We ran optB88-vdW//rev-vdW-DF2 on conversion of the ring species cyclo[C(O)CHCH2CHCHCHCHCH]* to cyclo[CCHCH2CHCHCHCHCH]* with release of O* onto Rh(100) (remark: not checked against measurements) and found that its reaction energy with each species adsorbed separately is 0.50 eV. When the reaction AlCpI2* → AlCpI* + I* on Al-terminated D023-ZrAl3(110) is calculated with r²SCAN+rVV10//rev-vdW-DF2 (remark: this method puts whole depositions too far uphill), the reaction energy with each species adsorbed separately is -0.32 eV. We ran RPBE//rev-vdW-DF2 on the reaction CH2* → CH* + H* on Si-terminated IrSi(011) (axes b < a < c) precovered with 7.6 Si per nm² (1.57 nm² cell) (remark: not checked against measurements) and found that its reaction energy with each species adsorbed separately is -0.35 eV. When the etch step (*Ge)(*GeH)2GeF + F(g) → (*GeH)2GeF2 + *Ge• (F• breaking the Ge-Ge back bond) on Ge(110) with one H on each top Ge atom (periodic surface cell, 1.36 nm² in area) is calculated with rev-vdW-DF2//r²SCAN+rVV10 (remark: not checked against measurements), the E(product) − E(separated reactants) is -3.29 eV. When the reaction SiI3* → SiI2* + I* on Si/Ti-terminated Ti5Si3(0001) is calculated with RPBE//rev-vdW-DF2 (remark: not checked against measurements; the program warned about an electronic state), the reaction energy with each species adsorbed separately is -1.36 eV. When the reaction Al(CH2CHCH2)I* → AlI* + CH2CHCH2* on Al-terminated NiAl(100) is calculated with optB88-vdW//rev-vdW-DF2 (remark: this method puts whole depositions too far uphill), the reaction energy with each species adsorbed separately is -0.71 eV. When the reaction HfCp2N* → HfCp2* + N* on Hf/N-terminated HfN(100) is calculated with RPBE//rev-vdW-DF2 (remark: this method puts whole depositions too far uphill; an adsorbate's ring lies on the surface, and has nearly left its metal), the reaction energy with each species adsorbed separately is 2.10 eV. When the reaction O-H* + O-TiBr3* → (O)2TiBr2* + HBr (later ligand exchange; following O-H* + TiBr4 → O-TiBr3* + HBr; the grafted Ti is bonded to one O and one OH of the surface) on amorphous SiO2 with an areal OH density of 4.1 groups/nm² (slab model with a 1.45 nm² lateral cell) is calculated with HSE06-D3(BJ)//r²SCAN+rVV10 (remark: not checked against measurements; one patch of a glass that a learned potential made), the net reaction energy to the desorbed, separated products is 0.59 eV, the reaction energy with products still adsorbed is 0.21 eV and the desorption energy of the gaseous product is 0.38 eV. We ran optB88-vdW//rev-vdW-DF2 on the reaction cyclo[C(CH3)(NCH3)N(CH3)SiH]* → cyclo[C(CH3)(NCH3)N(CH3)Si]* + H* on Ni(111) (remark: not checked against measurements; a bond is so stretched that an adsorbate may be little more than its pieces) and found that its reaction energy with each species adsorbed separately is -0.60 eV. When the decomposition of MoI* to Mo* and I* on the (110) surface of Mo3Si, Si-terminated and precovered with 11.8 Si per nm² (slab area 1.35 × 10⁻¹⁴ cm² per cell) is calculated with r²SCAN+rVV10//rev-vdW-DF2 (remark: this method puts whole depositions too far uphill; the surface itself rearranges), the reaction energy with each species adsorbed separately is 0.28 eV. We ran r²SCAN+rVV10//rev-vdW-DF2 on formation of cyclo[CH(SiI)CHCHCHCH]* and I* from cyclo[CH(SiI2)CHCHCHCH]* on the CoSi2(110) facet with Co/Si termination (remark: not checked against measurements) and found that its reaction energy with each species adsorbed separately is -0.27 eV. We ran rev-vdW-DF2//r²SCAN+rVV10 on the etch step (*C)3CH + Br(g) → (*C)3C• + HBr(g) (Br• taking H) on diamond(111) with H on all top C atoms, one apiece (periodic surface cell, 0.88 nm² in area) (remark: not checked against measurements; without the halogen atom's spin-orbit coupling) and found that its overall reaction energy, separated reactants to separated products is 0.44 eV.